A silver atom occupying a germanium lattice site in zinc-blende GeSi (ordered host, 1×10²⁰ defects per cm³ in charge state -1, excluding free-carrier scattering) was studied in r2SCAN + T-matrix and Boltzmann transport (remark: this method missed its lab check on dopants that give free carriers; rough, as its electronic state depends on the k-points; the real, disordered material conducts heat much less well; sensitive to a small gap between the defect's levels), where its LTC at 300 K with the defect modelled solely by its mass difference ΔM equals 93.6 W/m-K and its κ_lat at 300 K with the defect modeled as a pure force-constant perturbation equals 32.8 W/m-K.

the polar Pca2₁ phase of HfO2 with 6.25 cat.% Sc and compensating vacancies on 1.56% of O sites (biaxially strained (+3%) (111) film, single Hf30Sc2O63 SQS, coherent polarization reversal, O-crossing path through Pbcm (cation planes traversed)) was studied in HSE06 on r2SCAN+rVV10 geometries, where its computed energy band gap (at the transition state) equals 4.9 eV.

Within HSEsol, a gold atom occupying a silicon lattice site in low quartz (silica) (charge-state-specific ground-state geometry) (remark: not checked against measurements) is found to have a defect relaxation volume in charge state +1 at E_F = E_VBM of 19.5 Å3 and a relaxation volume (charge state +1, electron reservoir at the CBM) of 36.2 Å3.

Within transition-state theory on RPBE with r2SCAN+rVV10's prefactor, a F adatom on Al(110) (remark: the same calculation in r2SCAN+rVV10 missed its lab check on barriers) is found to have a Γ_hop per path in the second easiest direction at 25 °C of 1300 s⁻¹, a Γ_hop per path in the second easiest direction at 100 °C of 89000 s⁻¹, a Γ_hop per path in the second easiest direction at 250 °C of 1.2e+07 s⁻¹ and a Γ_hop per path in the second easiest direction at 400 °C of 1.7e+08 s⁻¹.

Within r2SCAN+rVV10//rev-vdW-DF2, loss of N(CH3)2 from surface-bound AlH(N(CH3)2), giving AlH* + N(CH3)2*, on Al/Ru-terminated RuAl(110) (remark: this method puts whole depositions too far uphill; the slab's lower magnetic state isn't used) is found to have a reaction energy E_rxn, non-interacting separate adsorbates of 0.77 eV.

Within PW6B95-D3(BJ)//ωB97X-D3(BJ), an intermediate complex in the ligand exchange W(CH3)3F3 + Al(CH3)3 → W(CH3)4F2 + Al(CH3)2F in the gas phase (on the singlet surface, new bonds made with the old ones still present) (remark: not checked against measurements) is found to have a ΔH(298 K) relative to separated reactants of -84.9 kJ mol⁻¹.

Within ωB97M-V//ωB97X-D3(BJ), TaH3(CH3O)2 + AlH3 → TaH4(CH3O) + AlH2(CH3O) (gas-phase ligand exchange) (remark: not checked against measurements) is found to have an enthalpy change of the reaction at 298 K of 70.9 kJ mol⁻¹, a molar Gibbs energy change on reaction at 100 °C and a pressure of 1 bar of 61.9 kJ mol⁻¹, a molar Gibbs energy change on reaction at 200 °C and a pressure of 1 bar of 58.4 kJ mol⁻¹, a molar Gibbs energy change on reaction at 300 °C and a pressure of 1 bar of 54.7 kJ mol⁻¹ and a molar Gibbs energy change on reaction at 400 °C and a pressure of 1 bar of 50.9 kJ mol⁻¹.

pentatungsten trisilicide [I4/mcm, #140] (W5Si3 structure, sheared on the (110) plane in the [1-11] direction, all other stresses zero) was studied in PBEsol (remark: not checked against measurements; the crystal gives way abruptly), where its shear strain (engineering) at peak stress equals 21.9 %.

The reaction Ni* + 2 HCl(g) + 2 N2H4(g) → NiCl2(N2H4)2(g) + H2(g) at the added Ni atom (originally bonded to 3 Ni) on Ni(111) with an adatom (simulation cell with a 1.30 nm² cross-section parallel to the surface) was studied in rev-vdW-DF2//r2SCAN+rVV10 (remark: not checked against measurements; another spin state is close in energy), where its overall reaction energy per atom removed equals -2.71 eV.

gaseous WHEt5⁻ (doublet, rearranged, anion of: pentaethylhydridotungsten) was studied in ωB97X-D3(BJ), where its shortest W–H distance equals 1.759 Å and its shortest W–C distance equals 2.164 Å.

The reaction Zn* + 2 F* + iPrOH(g) → Zn vacancy + ZnF(OiPr)(g) + HF(g) at a top Zn atom (originally bonded to 5 F) on ZnF2 surface with (110) orientation (simulation cell with a 1.65 nm² cross-section parallel to the surface) was studied in r2SCAN+rVV10 (remark: this method missed its lab check on which materials etch), where its overall reaction energy per atom removed equals 4.29 eV.

cadmium selenide [F-43m, #216] (under [111] uniaxial tensile stress) was studied in PBEsol, where its tensile Cauchy stress σ at a strain of 15% equals 8.63 GPa, its tensile Cauchy stress σ at a strain of 16.9% equals 8.96 GPa, its tensile Cauchy stress σ at a strain of 17.5% equals 8.93 GPa, its tensile Cauchy stress σ at a strain of 18.8% equals 8.67 GPa and its tensile Cauchy stress σ at a strain of 20% equals 7.88 GPa.

Within DD-PBE0 on HSE06 geometries, a silicon–yttrium defect pair (Si_Al–Y_Al) in aluminum nitride (charge 0, spin 1/2, about C1 symmetry, nucleus: Si with 4 N at 1.76 to 1.87 Å, part of the defect and with the most spin) (remark: the isotropic part lacks core polarization) is found to have a ²⁹Si Fermi contact term of -85.4 MHz and an axial spin-dipolar term b of the ²⁹Si A-tensor (A∥ = a_iso + 2b) of -19.2 MHz.

missing O atom near the interface of amorphous La2O3 with amorphous SiO2 (d_int = 6.0 Å (in a-SiO2, from interface #1)) was studied in TASK (remark: one site in one model; shallow levels aren't counted), where its stable charge state q for any E_F in the a-La2O3 gap equals 0.00 e.

Within r2SCAN+rVV10//rev-vdW-DF2, the dissociation of adsorbed NH3 into adsorbed NH2 and H on Si/Ti-terminated C54 TiSi2(131) (a < b < c setting) (remark: the same calculation in rev-vdW-DF2 missed its lab check) is found to have an intrinsic activation energy of the surface step, from the adsorbed reactant of 1.13 eV and an apparent activation barrier, referenced to the gas-phase reactant of -0.44 eV.

a Ge vacancy near the GeO2/Ge(001) interface (2.1 Å into the Ge from interface 1, Ge coordination 4) was studied in HSE06 (remark: one site in one model; one charge is only metastable; the defect moves or rebonds away from this site; includes a wider rearrangement of the stack; its rebonding leaves an atom further out short of a bond; not converged with the cell's size; this method missed its lab check; includes rebonding), where its mass-weighted distortion ΔQ (-2/-4) equals 38.4 amu^½ Å.